{"compound": "Ni3Pt4Al", "space_group": "No. 139", "method": "DFT (r2SCAN)", "largest atomic magnetic moment [μB]": 0.95, "volume magnetization μ0M [T]": 0.36, "magnitude of the spin polarization at the Fermi level [%]": 58, "energy of the lowest non-ferromagnetic order relative to the ferromagnetic state [meV per magnetic atom]": 7}
{"compound": "HfSe2", "space_group": "No. 164", "system": "O at an interstitial site", "method": "r²SCAN+rVV10, against HSE06's band edges", "acceptor ionisation energy (EA − EV) [eV]": 0.99, "deepest defect level measured from the nearest band edge [eV]": 0.17}
{"compound": "IrGe", "space_group": "No. 62", "system": "O at an interstitial site", "method": "DFT (r2SCAN)", "remark": "with a doubt in its output", "Eb of one added O atom [eV]": -0.36}
{"compound": "Ca3Ga2P4", "space_group": "C2/c", "method": "HSE06 with spin-orbit coupling", "computed VBM–CBM gap [eV]": 1.66}
{"compound": "Li5As4", "space_group": "C2/m", "method": "DFT-PBEsol", "V/N [Å³/atom]": 17.3}
{"compound": "SrBi2O(BO3)2", "space_group": "No. 176", "method": "DFT (r2SCAN)", "total magnetic moment per atom [μ_B/atom]": 0.00}
{"compound": "LiSn3", "space_group": "No. 139", "method": "r²SCAN+rVV10", "total magnetic moment per atom [μ_B/atom]": 0.00}
{"compound": "PaCr2B6", "space_group": "Immm", "method": "DFT (r2SCAN)", "D_calc [g/cm^3]": 8.15, "E_compound − E_competing phases [meV atom⁻¹]": -60, "E_coh [eV per atom]": 6.22, "DOS at EF [per eV per atom]": 0.44}
{"compound": "antifluorite Mg2Ge", "space_group": "Fm-3m", "system": "neutral Mg vacancy", "method": "r²SCAN with the RPA's correction", "Mg vacancy formation energy with RPA correction [eV]": 1.91}
{"compound": "Na3AgO2", "space_group": "No. 72", "method": "hybrid DFT (HSE06)", "computed smallest direct band-gap energy Eg,dir [eV]": 2.48}
{"compound": "CsV3O8", "space_group": "No. 11", "method": "DFT (r2SCAN)", "E_f [eV per atom]": -2.54}
{"compound": "RuSb16Si16Te47", "space_group": "No. 1", "method": "r²SCAN+rVV10", "V/N [Å³/atom]": 31.4}